DFT results

La2PdPtSi4 (Amm2); r²SCAN; reflectance at 450 nm: 45 %; reflectance at 550 nm: 48 %; reflectance at 633 nm: 52 %; reflectance at 650 nm: 53 %
LaY2In (Immm); r²SCAN; reflectance at 450 nm: 53 %; reflectance at 550 nm: 55 %; reflectance at 633 nm: 57 %; reflectance at 650 nm: 57 %
Mg2Ni6BC (Fm-3m); r²SCAN; reflectance at 450 nm: 42 %; reflectance at 550 nm: 52 %; reflectance at 633 nm: 52 %; reflectance at 650 nm: 53 %
Sr2Cu2AsP (P-6m2); r²SCAN; reflectance at 450 nm: 44 %; reflectance at 550 nm: 47 %; reflectance at 633 nm: 43 %; reflectance at 650 nm: 42 %
VAu7 (Fm-3m); r²SCAN; reflectance at 450 nm: 55 %; reflectance at 550 nm: 66 %; reflectance at 633 nm: 78 %; reflectance at 650 nm: 79 %
monoclinic TaNi3; r²SCAN; reflectance at 450 nm: 58 %; reflectance at 550 nm: 56 %; reflectance at 633 nm: 56 %; reflectance at 650 nm: 56 %
CaInGa (P-6m2); r²SCAN; reflectance at 450 nm: 64 %; reflectance at 550 nm: 69 %; reflectance at 633 nm: 68 %; reflectance at 650 nm: 66 %
TbCu2Si2 (I4/mmm); r²SCAN; reflectance at 450 nm: 48 %; reflectance at 550 nm: 46 %; reflectance at 633 nm: 54 %; reflectance at 650 nm: 54 %